reaction Ru(EtCp)2* → Ru(EtCp)* + (EtCp)* on Al-terminated RuAl(100) precovered with 2.5 CH3 per nm², simulation cell of 1.61 nm² in the surface plane; harmonic transition-state theory on r²SCAN+rVV10//rev-vdW-DF2 (remark: the same calculation in rev-vdW-DF2 missed its lab check on clean surfaces' barriers; the saddle has no imaginary mode on a rigid slab; DFT didn't follow the whole path; may be too fast, as any rise to the separated fragments isn't counted); log10 of the forward rate constant in s⁻¹ (200 °C) -13.4; log10 of the forward rate constant in s⁻¹ (300 °C) -8.9; log10 of the forward rate constant in s⁻¹ (400 °C) -5.8; log10 of the reaction probability per collision from the gas (300 °C, if the layer doesn't block it) -16.9
reaction SiH$_2$Cl$_2$* → SiHCl$_2$* + H* on Co/Si-terminated CoSi(100) precovered with 1.9 (Cp) per nm², simulation cell of 1.56 nm² in the surface plane; harmonic transition-state theory on rev-vdW-DF2 (remark: this method missed its lab check on clean surfaces' barriers); log10 of the forward rate constant in s⁻¹ (200 °C) 11.0; log10 of the forward rate constant in s⁻¹ (300 °C) 11.4; log10 of the forward rate constant in s⁻¹ (400 °C) 11.7; log10 of the backward rate constant in s⁻¹ (300 °C, per site at unit coverages) 10.6; log10 of the reaction probability per collision from the gas (300 °C, if the layer doesn't block it) 0.0
surface reaction SiI$_2$OCH(CH$_3$)$_2$* → CH$_3$CH(CH$_3$)O* + SiI$_2$* on C54 TiSi$_2$(131) (Si/Ti termination, a < b < c setting); harmonic transition-state theory on RPBE//rev-vdW-DF2 (remark: further bonds break past the saddle); log10 of the forward rate constant in s⁻¹ (200 °C) 8.2; log10 of the forward rate constant in s⁻¹ (300 °C) 9.0; log10 of the forward rate constant in s⁻¹ (400 °C) 9.6; log10 of the backward rate constant in s⁻¹ (300 °C, per site at unit coverages) 4.2
the reaction CH3CCHC* → CH2CCHC* + H* on Rh(100); harmonic transition-state theory on optB88-vdW//rev-vdW-DF2 (remark: the same calculation in rev-vdW-DF2 missed its lab check on barriers); log10 of the forward rate constant in s⁻¹ (200 °C) 6.5; log10 of the forward rate constant in s⁻¹ (300 °C) 7.6; log10 of the forward rate constant in s⁻¹ (400 °C) 8.3; log10 of the backward rate constant in s⁻¹ (300 °C, per site at unit coverages) 6.0